crystal & space group & system & functional & remark & energy of the overall reaction per atom removed [eV] \\
\hline
glassy ZrF4 & - & reaction Zr* + 4 F* + 4 Hacac(g) → Zr vacancy + Zr(acac)4(g) + 4 HF(g) at a top Zr atom (originally bonded to 6 F), surface area of 1.39 nm² per cell & rev-vdW-DF2//r2SCAN+rVV10 & r2SCAN+rVV10 missed its lab check on which materials etch; one site of one small amorphous model & 2.83 \\
bulk solid FeF3 & R-3c & etch reaction FeF3(s) + 3 Hacac(g) → Fe(acac)3(g) + 3 HF(g) & rev-vdW-DF2//r2SCAN+rVV10 & only r2SCAN+rVV10 has a lab check's verdict; another spin state is close in energy & 1.35 \\
F-covered monoclinic HfO2(-111), 18.3 F atoms/nm² & - & reaction Hf* + 4 F* + 2 HBr(g) → Hf vacancy + HfF2Br2(g) + 2 HF(g) at a top Hf atom (originally bonded to 6 F; already out on the surface, 6.3 Å from its lattice site), reconstructed surface, 1.31 nm² cell & ωB97M-V//r2SCAN+rVV10 & r2SCAN+rVV10 missed its lab check on which materials etch; the surface has many rebuilt forms, and lower ones may exist; the surface is metastable, as it has a lower form & 2.96 \\
bulk solid HfF4 & C2/c & etch reaction HfF4(s) + 2 iPrOH(g) → HfF2(OiPr)2(g) + 2 HF(g) & rev-vdW-DF2//r2SCAN+rVV10 & only r2SCAN+rVV10 has a lab check's verdict & 2.67 \\
fluorinated rutile SnO2(110) (9.3 F/nm²) & - & reaction Sn* + 4 F* + Zn(C2H5)2(g) → Sn vacancy + SnF3(C2H5)(g) + ZnF(C2H5)(g) at a top Sn atom (originally bonded to 5 O and 1 F), surface area of 1.29 nm² per cell & ωB97M-V//r2SCAN+rVV10 & r2SCAN+rVV10 missed its lab check on which materials etch; sensitive to the slab's thickness & 4.94 \\
glassy HfOF2 & - & reaction Hf* + 4 F* + TMEDA(g) → Hf vacancy + HfF4(TMEDA)(g) (TMEDA = tetramethylethylenediamine) at a top Hf atom (originally bonded to 6 F), surface area of 1.39 nm² per cell & ωB97M-V//r2SCAN+rVV10 & not checked against measurements; one site of one small amorphous model & 0.86 \\
bulk LaF3 & P-3c1 & etch reaction LaF3(s) + 2 Htfac(g) → LaF(tfac)2(g) + 2 HF(g) (tfac = trifluoroacetylacetonate) & rev-vdW-DF2//r2SCAN+rVV10 & only r2SCAN+rVV10 has a lab check's verdict & 3.37 \\
LiF(100) slab & - & reaction Li* + F* + H2O(g) → Li vacancy + Li(OH)(g) + HF(g) at a top Li atom (originally bonded to 5 F), surface area of 1.18 nm² per cell & HSE06-D3(BJ)//r2SCAN+rVV10 & r2SCAN+rVV10 missed its lab check on which materials etch & 4.98 \\
CoCl2(10-14) slab & - & reaction Co* + 2 Cl* + H2O(g) → Co vacancy + CoCl(OH)(g) + HCl(g) at a top Co atom (originally bonded to 5 Cl), surface area of 1.49 nm² per cell & r2SCAN+rVV10 & this method missed its lab check on which materials etch & 3.65 \\
GaF3(01-12) at its fivefold site & - & reaction Ga* + 3 F* + 2 NMe3(g) → Ga vacancy + GaF3(NMe3)2(g) at a top Ga atom (originally bonded to 5 F), 2.01 nm² cell & rev-vdW-DF2//r2SCAN+rVV10 & not checked against measurements & 0.97 \\
YF3(010) slab & - & reaction Y* + 3 F* + 3 SiBr4(g) → Y vacancy + YBr3(g) + 3 SiFBr3(g) at a top Y atom (originally bonded to 8 F), surface area of 1.66 nm² per cell & ωB97M-V//r2SCAN+rVV10 & r2SCAN+rVV10 missed its lab check on which materials etch & 5.04 \\
amorphous HfF4 & - & reaction Hf* + 4 F* + 4 CH3OH(g) → Hf vacancy + Hf(OCH3)4(g) + 4 HF(g) at a top Hf atom (originally bonded to 6 F), 1.39 nm² cell & ωB97M-V//r2SCAN+rVV10 & r2SCAN+rVV10 missed its lab check on which materials etch; one site of one small amorphous model & 4.83 \\